[r2SCAN+rVV10] tetragonal polymorph of HfO2 (P42/nmc) with 9.38% of its cation sites taken by Y and 9.38% by P, stress-free, one quasi-random Hf26Y3P3O64 cell (remark: this method missed its lab check; the tetragonal cell is distorted, and is tetragonal only on average): E − E_mono = -71.9 meV per formula unit